{"compound": "LuAu3", "system": "thin (100)-oriented layer, thickness: approx. 7 Å", "method": "GGA-PBEsol", "remark": "doubtful", "density of states within about 0.2 eV of the Fermi level [states/eV per atom]": 0.367}